Computed values

crystal & case & theory & remark & result \\
\hline
low-k organosilicate glass (SiCOH) with a 1:3 CH3:Si ratio (Si$_{30}$C$_{10}$O$_{55}$H$_{30}$ supercell) & reaction Si-CH3 + CH3OH → Si-OCH3 + CH4 of one molecule with one Si-CH3 bond, at one 1.83 Å bond picked for a low product, with the attacked Si bonded to 3 O and 1 C, and the leaving C to 3 H and 1 Si at angles of 110°, 111° and 112° to the bond, at the transition state & r2SCAN+rVV10 & the glass is a bond-switching model & partial charge of the attacked silicon from Bader analysis 3.21 e; net Bader charge on the departing C -0.62 e; net atomic charge of the molecule's O from Bader analysis -1.31 e; q$_{Bader}$(transferred H) 0.51 e \\
amorphous Si$_{40}$O$_{40}$N$_{18}$C$_{10}$H$_{14}$ cell representing SiOCN with 11 at.% H & reaction Si-O + HBr → Si-Br + H-O of one molecule with one Si-O bond, at one 1.61 Å bond picked as typical, with the attacked Si bonded to 2 O, 1 N and 1 C, and the leaving O to 2 Si at an angle of 152° to the bond, with the molecule beside it, before it reacts & r2SCAN+rVV10 & the glass is a bond-switching model & partial charge of the attacked silicon from Bader analysis 3.11 e; net Bader charge on the departing O -1.64 e; net atomic charge of the molecule's Br from Bader analysis -0.18 e; q$_{Bader}$(transferred H) 0.20 e \\
a-La$_{2}$Si$_{2}$O$_{7}$ & reaction Si-O + H2 → Si-H + H-O of one molecule with one Si-O bond, one 1.63 Å Si–O bond chosen for a low transition state, attacked Si bonded to 4 O, leaving O bonded to 1 Si and 2 La at 99° and 124° to the bond, in the product & r2SCAN+rVV10 & a learned potential made the glass; other bonds change too & partial charge of the attacked silicon from Bader analysis 3.10 e; net Bader charge on the departing O -1.36 e; partial charge (Bader) on the attacking H of the molecule -0.71 e; q$_{Bader}$(transferred H) 0.60 e \\
hydrogenated silicon-rich silicon nitride (SRN, a-SiN:H, H atomic fraction 13%) represented by Si$_{52}$N$_{56}$H$_{16}$ & reaction Si-H + HBr → Si-Br + H2 of one molecule with one Si-H bond, at one 1.49 Å bond picked as typical, with the attacked Si bonded to 2 H and 2 N, and the leaving H to 1 Si, before the molecule comes & r2SCAN+rVV10 & the glass is a bond-switching model & partial charge of the attacked silicon from Bader analysis 2.90 e; net Bader charge on the departing H -0.68 e \\
hydrogenated amorphous silicon carbonitride (SiCN:H) with 21% H (modelled as Si46N32C26H28) & reaction Si-C + H2 → Si-H + H-C of one molecule with one Si-C bond, at one 1.9 Å bond picked as typical, with the attacked Si bonded to 3 N and 1 C, and the leaving C to 1 H and 3 Si at angles of 87°, 123° and 136° to the bond, in the product & r2SCAN+rVV10 & the glass is a bond-switching model & partial charge of the attacked silicon from Bader analysis 2.95 e; net Bader charge on the departing C -1.37 e; partial charge (Bader) on the attacking H of the molecule -0.69 e; q$_{Bader}$(transferred H) 0.04 e \\
organosilicate glass (SiCOH) with 25% of its bridges as Si-CH$_{2}$-Si (Si$_{32}$C$_{16}$O$_{48}$H$_{32}$ model) & reaction Si-C + HBr → Si-Br + H-C of one molecule with one Si-C bond, in the cleavage product of one 1.87 Å bond selected for a low-lying TS, attacked Si originally coordinated to 2 O and 2 C, departing C to 2 H and 2 Si at 109°, 110° and 111° relative to that bond & r2SCAN+rVV10 & the glass is a bond-switching model & partial charge of the attacked silicon from Bader analysis 3.00 e; net Bader charge on the departing C -0.73 e; net atomic charge of the molecule's Br from Bader analysis -0.71 e; q$_{Bader}$(transferred H) 0.03 e \\
borophosphosilicate glass with three B and two P to 14 Si (modelled as Si28B6P4O75) & reaction Si-O + CH3OH → Si-OCH3 + H-O of one molecule with one Si-O bond, at one 1.64 Å bond picked for a low product, with the attacked Si bonded to 4 O, and the leaving O to 1 P and 1 Si at an angle of 137° to the bond, in the product & r2SCAN+rVV10 & the glass is a bond-switching model & partial charge of the attacked silicon from Bader analysis 3.26 e; net Bader charge on the departing O -1.44 e; net atomic charge of the molecule's O from Bader analysis -1.39 e; q$_{Bader}$(transferred H) 0.68 e \\
a-Hf$_{2}$Si$_{2}$O$_{5}$N$_{2}$ & reaction Si-O + H2 → Si-H + H-O of one molecule with one Si-O bond, at one 1.66 Å bond picked as typical, with the attacked Si bonded to 2 O and 2 N, and the leaving O to 1 Si and 2 Hf at angles of 92° and 97° to the bond, before the molecule comes & r2SCAN+rVV10 & a learned potential made the glass & partial charge of the attacked silicon from Bader analysis 3.14 e; net Bader charge on the departing O -1.48 e \\
amorphous Si2N2O & reaction Si-N + CH3OH → Si-OCH3 + H-N of one molecule with one Si-N bond, at one 1.72 Å bond picked as typical, with the attacked Si bonded to 4 N, and the leaving N to 3 Si at angles of 118° and 128° to the bond, before the molecule comes & r2SCAN+rVV10 & a learned potential made the glass & partial charge of the attacked silicon from Bader analysis 3.10 e; net Bader charge on the departing N -2.32 e \\
a-Si:H with C_H = 10 at.% (simulation cell: H$_{12}$Si$_{108}$) & reaction Si-H + CH3OH → Si-OCH3 + H2 of one molecule with one Si-H bond, at one 1.5 Å bond picked as typical, with the attacked Si bonded to H at 1.50, Si at 2.38, Si at 2.39 and Si at 2.41 Å, and the leaving H to 1 Si, at the transition state & r2SCAN+rVV10 & a learned potential made the glass & partial charge of the attacked silicon from Bader analysis 0.86 e; net Bader charge on the departing H -0.52 e; net atomic charge of the molecule's O from Bader analysis -1.32 e; q$_{Bader}$(transferred H) 0.47 e \\
methyl-terminated OSG (SiCOH) with Me/Si = 1.0 (Si$_{22}$C$_{22}$O$_{33}$H$_{66}$ cell) & reaction Si-O + H2S → Si-SH + H-O of one molecule with one Si-O bond, pre-reactive complex, one typical scissile bond (1.61 Å), attack at Si bearing 3 O and 1 C, leaving-group O attached to 2 Si, angle at O of 149° & r2SCAN+rVV10 & the glass is a bond-switching model & partial charge of the attacked silicon from Bader analysis 3.15 e; net Bader charge on the departing O -1.65 e; net atomic charge of the molecule's S from Bader analysis 0.06 e; q$_{Bader}$(transferred H) -0.02 e \\
a-ZrSiO$_{4}$ & reaction Si-O + NH3 → Si-NH2 + H-O of one molecule with one Si-O bond, before the reactant molecule is introduced, at a 1.64 Å bond chosen as representative, target Si bound to 4 O, leaving-group O shared by 2 Si with a bridging angle of 120° & r2SCAN+rVV10 & a learned potential made the glass & partial charge of the attacked silicon from Bader analysis 3.25 e; net Bader charge on the departing O -1.62 e \\
amorphous silicon oxycarbide with 9% C and no H (modelled as Si42C10O64) & reaction Si-C + CH3OH → Si-OCH3 + H-C of one molecule with one Si-C bond, at one 1.94 Å bond picked for a low transition state, with the attacked Si bonded to 3 O and 1 C, and the leaving C to 4 Si at angles of 106°, 110° and 114° to the bond, in the product & r2SCAN+rVV10 & the glass is a bond-switching model & partial charge of the attacked silicon from Bader analysis 3.23 e; net Bader charge on the departing C -2.16 e; net atomic charge of the molecule's O from Bader analysis -1.38 e; q$_{Bader}$(transferred H) 0.04 e \\
fluorosilicate glass (SiOF) with 7% F (modelled as Si36F8O68) & reaction Si-O + H2S → Si-SH + H-O of one molecule with one Si-O bond, at one 1.59 Å bond picked as typical, with the attacked Si bonded to 1 F and 3 O, and the leaving O to 2 Si at an angle of 153° to the bond, with the molecule beside it, before it reacts & r2SCAN+rVV10 & the glass is a bond-switching model & partial charge of the attacked silicon from Bader analysis 3.28 e; net Bader charge on the departing O -1.64 e; net atomic charge of the molecule's S from Bader analysis 0.12 e; q$_{Bader}$(transferred H) -0.04 e \\
a-HfSiO$_{4}$ & reaction Si-O + HBr → Si-Br + H-O of one molecule with one Si-O bond, at one 1.6 Å bond picked for a low transition state and for a low product, with the attacked Si bonded to 4 O, and the leaving O to 2 Si at an angle of 130° to the bond, before the molecule comes & r2SCAN+rVV10 & a learned potential made the glass & partial charge of the attacked silicon from Bader analysis 3.25 e; net Bader charge on the departing O -1.63 e \\
amorphous Al2SiO5 & reaction Si-O + HCl → Si-Cl + H-O of one molecule with one Si-O bond, at one 1.63 Å bond picked as typical, with the attacked Si bonded to 4 O, and the leaving O to 2 Si at an angle of 137° to the bond, before the molecule comes & r2SCAN+rVV10 & a learned potential made the glass & partial charge of the attacked silicon from Bader analysis 3.26 e; net Bader charge on the departing O -1.64 e \\
hydrogenated amorphous silicon carbide (SiC:H) with 42% H (modelled as Si40C44H60) & reaction Si-H + H2S → Si-SH + H2 of one molecule with one Si-H bond, at one 1.51 Å bond picked as typical, with the attacked Si bonded to 1 H and 3 C, and the leaving H to 1 Si, with the molecule beside it, before it reacts & r2SCAN+rVV10 & the glass is a bond-switching model & partial charge of the attacked silicon from Bader analysis 2.76 e; net Bader charge on the departing H -0.67 e; net atomic charge of the molecule's S from Bader analysis 0.09 e; q$_{Bader}$(transferred H) -0.05 e \\
amorphous phosphosilicate with a 1:8 phosphorus-to-silicon atom ratio (represented by Si$_{32}$P$_{4}$O$_{74}$) & reaction Si-O + H2S → Si-SH + H-O of one molecule with one Si-O bond, at the TS of a reactive Si–O bond of 1.63 Å, one chosen for a low product, attacked Si bound to 4 O, leaving O bound to 2 Si, angle 137° to the bond & r2SCAN+rVV10 & the glass is a bond-switching model & partial charge of the attacked silicon from Bader analysis 3.19 e; net Bader charge on the departing O -1.53 e; net atomic charge of the molecule's S from Bader analysis -0.50 e; q$_{Bader}$(transferred H) 0.56 e \\